Computed values

## the reaction CHCC* → CCC* + H* on Ru(10-15)
r²SCAN+rVV10//rev-vdW-DF2 results
remark: the same calculation in rev-vdW-DF2 missed its lab check
activation energy from the adsorbed reactant: 1.21 eV